Computed values

Calculations on YHf2N3 (#194) (spin-orbit: if heavy) with the Boltzmann equation for a metal (r2SCAN, scaled by Ziman's formula, with PBEsol's spin-orbit correction) yield an electron-phonon resistivity at 77 K in the Ziman approximation of 2.18 μΩ·cm.

With the Boltzmann equation for a metal (r2SCAN, scaled by Ziman's formula, with PBEsol's spin-orbit correction), we obtain for ScHfN2 (#166) an electron-phonon resistivity at 77 K in the Ziman approximation of 0.76 μΩ·cm.

With the Boltzmann equation for a metal (r2SCAN, scaled by Ziman's formula, with PBEsol's spin-orbit correction), we obtain for Hf6CN2 (#162) an electron-phonon resistivity at 77 K in the Ziman approximation of 9.01 μΩ·cm.

With the Boltzmann equation for a metal (r2SCAN, scaled by Ziman's formula, with PBEsol's spin-orbit correction), we obtain for Hf2AlC MAX phase an electron-phonon resistivity at 77 K in the Ziman approximation of 2.24 μΩ·cm.

Calculations on Hf2ZrC3 (P-3m1) with the Boltzmann equation for a metal (r2SCAN, scaled by Ziman's formula, with PBEsol's spin-orbit correction) yield an electron-phonon resistivity at 77 K in the Ziman approximation of 0.98 μΩ·cm.

Calculations on SrRhSn3 (#107) with the Boltzmann equation for a metal (r2SCAN, scaled by Ziman's formula, with PBEsol's spin-orbit correction) yield an electron-phonon resistivity at 77 K in the Ziman approximation of 5.65 μΩ·cm.

With the Boltzmann equation for a metal (r2SCAN, scaled by Ziman's formula, with PBEsol's spin-orbit correction), we obtain for ordered Ta0.5Nb2.5C2 (#12) an electron-phonon resistivity at 77 K in the Ziman approximation of 3.71 μΩ·cm.

Calculations on BiIn4Te3 (#139) with the Boltzmann equation for a metal (r2SCAN, scaled by Ziman's formula, with PBEsol's spin-orbit correction) yield an electron-phonon resistivity at 77 K in the Ziman approximation of 5.45 μΩ·cm.

Calculations on L12 YPt3 with the Boltzmann equation for a metal (r2SCAN, scaled by Ziman's formula, with PBEsol's spin-orbit correction) yield an electron-phonon resistivity at 77 K in the Ziman approximation of 3.48 μΩ·cm.

With the Boltzmann equation for a metal (r2SCAN, scaled by Ziman's formula, with PBEsol's spin-orbit correction), we obtain for ZrTa4N (I4/mmm) (spin-orbit: if heavy) an electron-phonon resistivity at 77 K in the Ziman approximation of 4.35 μΩ·cm.

With the Boltzmann equation for a metal (r2SCAN, scaled by Ziman's formula, with PBEsol's spin-orbit correction), we obtain for PtAs (#164) an electron-phonon resistivity at 77 K in the Ziman approximation of 1.95 μΩ·cm.

With the Boltzmann equation for a metal (r2SCAN, scaled by Ziman's formula, with PBEsol's spin-orbit correction), we obtain for Ti2MoAu (#123) an electron-phonon resistivity at 77 K in the Ziman approximation of 5.76 μΩ·cm.

Calculations on TaNbW (#42) with the Boltzmann equation for a metal (r2SCAN, scaled by Ziman's formula, with PBEsol's spin-orbit correction) yield an electron-phonon resistivity at 77 K in the Ziman approximation of 1.81 μΩ·cm.

With the Boltzmann equation for a metal (r2SCAN, scaled by Ziman's formula, with PBEsol's spin-orbit correction), we obtain for TaNbSe (P4/nmm) an electron-phonon resistivity at 77 K in the Ziman approximation of 17.35 μΩ·cm.

With the Boltzmann equation for a metal (r2SCAN, scaled by Ziman's formula, with PBEsol's spin-orbit correction), we obtain for Heusler Cu2HfAl an electron-phonon resistivity at 77 K in the Ziman approximation of 2.48 μΩ·cm.

Calculations on Cu3SbSe4 (I-42m) with the Boltzmann equation for a metal (r2SCAN, scaled by Ziman's formula, with PBEsol's spin-orbit correction) yield an electron-phonon resistivity at 77 K in the Ziman approximation of 15.94 μΩ·cm.

With the Boltzmann equation for a metal (r2SCAN, scaled by Ziman's formula, with PBEsol's spin-orbit correction), we obtain for YHfPt6 (#123) an electron-phonon resistivity at 77 K in the Ziman approximation of 3.48 μΩ·cm.

With the Boltzmann equation for a metal (r2SCAN, scaled by Ziman's formula, with PBEsol's spin-orbit correction), we obtain for Hf3C2N (#164) (spin-orbit: if heavy) an electron-phonon resistivity at 77 K in the Ziman approximation of 0.94 μΩ·cm.

With the Boltzmann equation for a metal (r2SCAN, scaled by Ziman's formula, with PBEsol's spin-orbit correction), we obtain for HfZr2C3 (#164) an electron-phonon resistivity at 77 K in the Ziman approximation of 0.93 μΩ·cm.

With the Boltzmann equation for a metal (r2SCAN, scaled by Ziman's formula, with PBEsol's spin-orbit correction), we obtain for MgPt7 (#225) an electron-phonon resistivity at 77 K in the Ziman approximation of 3.26 μΩ·cm.

With the Boltzmann equation for a metal (r2SCAN, scaled by Ziman's formula, with PBEsol's spin-orbit correction), we obtain for Au3Cd (#221) an electron-phonon resistivity at 77 K in the Ziman approximation of 1.80 μΩ·cm.

With the Boltzmann equation for a metal (r2SCAN, scaled by Ziman's formula, with PBEsol's spin-orbit correction), we obtain for ScHf (Pmma) (spin-orbit: if heavy) an electron-phonon resistivity at 77 K in the Ziman approximation of 13.93 μΩ·cm.

Calculations on ScHf2N3 (#164) with the Boltzmann equation for a metal (r2SCAN, scaled by Ziman's formula, with PBEsol's spin-orbit correction) yield an electron-phonon resistivity at 77 K in the Ziman approximation of 1.57 μΩ·cm.

Calculations on Ti2NbBi (P4/mmm) with the Boltzmann equation for a metal (r2SCAN, scaled by Ziman's formula, with PBEsol's spin-orbit correction) yield an electron-phonon resistivity at 77 K in the Ziman approximation of 4.54 μΩ·cm.

Calculations on La3BiO (#221) with the Boltzmann equation for a metal (r2SCAN, scaled by Ziman's formula, with PBEsol's spin-orbit correction) yield an electron-phonon resistivity at 77 K in the Ziman approximation of 13.90 μΩ·cm.

Calculations on hafnium dodecaboride (#225) with the Boltzmann equation for a metal (r2SCAN, scaled by Ziman's formula, with PBEsol's spin-orbit correction) yield an electron-phonon resistivity at 77 K in the Ziman approximation of 5.81 μΩ·cm.

Calculations on YZrPt6 (#123) with the Boltzmann equation for a metal (r2SCAN, scaled by Ziman's formula, with PBEsol's spin-orbit correction) yield an electron-phonon resistivity at 77 K in the Ziman approximation of 3.23 μΩ·cm.